DFT results

Compound	Symmetry	Case	Method	Remark	Result
single Na atom on free-standing ML 1T-PtS2 with a top-bottom S vacancy pair at the shortest possible separation	-	at the transition state for passing through	r2SCAN+rVV10	-	deformation energy of the sheet 2.81 eV
clean W(110)	-	reaction [CH3O3S]* + HfCl4 → Cl* + [CH3O3S]HfCl3* at a full inhibitor layer of methanesulfonic acid (bound by MeSO3H → CH3SO3* + ½ H2; 6.1 per nm²), less one molecule per cell,, 1.48 nm² cell	optB88-vdW//r2SCAN+rVV10	not checked against measurements	reaction energy (from the separated reactants to the adsorbed products) -0.70 eV
Fd-3m Si_(1−x)Al_x with x = 0.463% (2.3×10²⁰ substitutional Al atoms per cm³)	-	periodic array of neutral dopants, at the undoped r2SCAN lattice, no spin-orbit coupling	LAK on r2SCAN geometries	not checked against measurements	dopant scattering potential for holes (rms matrix element times cell volume, between states 0.39 Å⁻¹ apart and 0.12 eV from the band edge) 120 eV Å³
splitting of chemisorbed CH3CH2CH2CH3 into adsorbed CH3CH2CH2CH2 and a hydrogen adatom on Si-terminated C54-type TiSi2(111)	-	-	harmonic transition-state theory on r2SCAN+rVV10//rev-vdW-DF2	the same calculation in rev-vdW-DF2 missed its lab check on barriers	log10 of the forward rate constant in s⁻¹ (200 °C) -3.2; log10 of the forward rate constant in s⁻¹ (300 °C) -0.7; log10 of the forward rate constant in s⁻¹ (400 °C) 1.1; log10 of the backward rate constant in s⁻¹ (300 °C, per site at unit coverages) 0.7; log10 of the reaction probability per collision from the gas (300 °C) -13.1
gas-phase silyl group transfer between Rh(CH2CHCH2)(CO)2 and SiH4 producing Rh(SiH3)(CO)2 and CH3CHCH2	-	-	ωB97X-D3(BJ)	-	transition-state entropy at 298 K and 1 bar (relative to the separated reactants, singlet path, step 2 of 2) -140.5 J/(mol K); zero-point contribution to the transition-state enthalpy (relative to the separated reactants, singlet path, step 2 of 2) 3.2 kJ/mol
the gas-phase reaction SnCl3(NHMe) → SnHCl3 + HN=CH2	-	-	ωB97M(2)//PBE0-D3(BJ)	not checked against measurements	activation enthalpy at 298 K (one step) 259.2 kJ/mol
single Ag adatom on a pseudomorphic Ag monolayer on Ru(0001)	-	-	RPBE	not checked against measurements; the added element's arrangement is assumed	hopping diffusion barrier in the easiest direction 0.024 eV
*AlH(CH3)2Cl → *AlH(CH3)2 + *Cl on theta-CuAl2(001) (Al-terminated)	-	-	r2SCAN+rVV10//rev-vdW-DF2	this method puts whole depositions too far uphill; an adsorbate has partly split	reaction energy (each species adsorbed separately) 0.12 eV
gas-phase dissociative ionization e⁻ + Si(OMe)2(OEt) → Si(OMe)(OEt) + OCH3⁺ (rearranged) + 2 e⁻	-	-	B2GP-PLYP-D3(BJ)//ωB97X-D3(BJ)	not checked against measurements	thermochemical threshold energy at 0 K 10.03 eV
α-aluminum oxide	R-3c, rhombohedral	F_{O}-C_{Al} complex, charge +2, atom: O with 1 C at 1.31 Å and 1 Al at 2.03 Å, 1.3 Å from the defect	PBEsol ΔSCF on r2SCAN geometries	such values missed their lab check	core-level O 1s binding-energy shift (relative to the perfect crystal) 3.08 eV
initially bare MgO(100) surface at HBr coverage of 8.5 nm⁻²	-	removal of one surface atom as MgBr2(g), 1.41 nm² cell	HSE06//r2SCAN+rVV10	not checked against measurements; a rebuilt layer, which a real surface needn't reach; an upper bound	removal energy (at the easiest site found, with any ligands taken from the surface) 3.16 eV
single Ga atom on freestanding 1H-MoS2 monolayer with one S vacancy in the top S layer	-	at the transition state for passing through	r2SCAN+rVV10	-	height above the sheet's mid-plane -0.51 Å; Bader charge of Ga 0.42 e; Hirshfeld moment of Ga 0.03 μB; net spin moment 1 μB; shortest Ga-S distance 2.16 Å; shortest Ga-Mo distance 2.34 Å
bare Mo(110)	-	surface Mo atom (bonded to 10 Mo, and to P and Cl of the adsorbate; 0.1 Å above the adsorbate-free surface's top heavy atom) beside reacted PCl3 (split into P (on Mo) and 3 × Cl (on Mo)), coverage 0.89 per nm²	PBEsol ΔSCF on r2SCAN+rVV10 geometries	its lab check passed, but had no case like this; other products may be lower	core-level Mo 3d5/2 binding energy (from the Fermi level, calibrated to one measured line) 227.83 eV; core-level Mo 3d5/2 binding-energy shift (relative to the substrate's own line) -0.07 eV
Mg and Hf co-doped wurtzite GaN (8.33% and 8.33% of cation sites, respectively)	-	(0001) film at +2% biaxial strain, one quasi-random Ga40Mg4Hf4N48 cell	LDA	not checked against measurements	static permittivity perpendicular to c (at fixed strain) 10.70; static permittivity along c (at fixed strain) 12.92
diamond cubic silicon	Fd-3m, cubic	Ar_{i}, in the lowest form on its migration path	GGA-PBEsol	a rival form or path lies close; the same calculation in r2SCAN missed its lab check	relaxation volume (charge 0) 23.3 Å³
gaseous ReF2	-	name: rhenium difluoride	ωB97M-V//ωB97X-D3(BJ)	-	change in the cation's energy on relaxing from the neutral's geometry -0.83 eV; change in the anion's energy on relaxing from the neutral's geometry -0.03 eV